At the r2SCAN level, perovskite gadolinium nickelate (Pnma, No. 62) shows an E$_{f}$ of -2.46 eV/atom.